When Mg₂CdZnS₄ [I-42m] ((001) in-plane biaxial strain of +2.4%, no out-of-plane cell relaxation) is calculated with mBJ, the calculated direct gap E_g,dir is 3.569 eV.
We ran PET-OMAD-S (machine-learned potential) on Sn3C2Ge [I-4m2] (+1% uniaxial strain along [110]) and found that its cell volume per atom is 20 A^3/atom.
When KNiF₃ [P4/mmm] (external pressure of 1.5 GPa) is calculated with HSE06 hybrid DFT, the total magnetic moment per atom is 0.0 μB per atom.
When Na₂YAuI₆ [Fm-3m] is calculated with PET-MAD-S 1.6 (machine-learned potential), the cell volume per atom is 42 A^3/atom.
When α-Ga ((100) in-plane biaxial strain of +1%, no out-of-plane cell relaxation) is calculated with DFT (PBE) (remark: doubtful: the k-mesh, or the interpolation on it, may be too coarse), the strain energy is 1.572 meV atom⁻¹ and the average in-plane normal stress (+ tensile, − compressive) is 1.155 GPa.
We ran DFT (PBEsol) on Ti₅Ge₃ [P6₃/mcm] (uniaxial strain ∥ [0001]: +3%) and found that its strain averaged over the two transverse directions is -0.402 %.
We ran LAK on a nanosheet of GeS (ε_biax = +2% in plane) (remark: doubtful: it relaxed to a cell whose proportions differ from the given one's by over 8%) and found that its E_vac − E_VBM is 5.4 eV.
We ran DFT (PBE) on LiNbO₂ [P6₃/mmc] ((0001) plane strained biaxially by -1%) and found that its strain energy is 3.473 meV atom⁻¹ and its average in-plane normal stress (+ tensile, − compressive) is -5.352 GPa.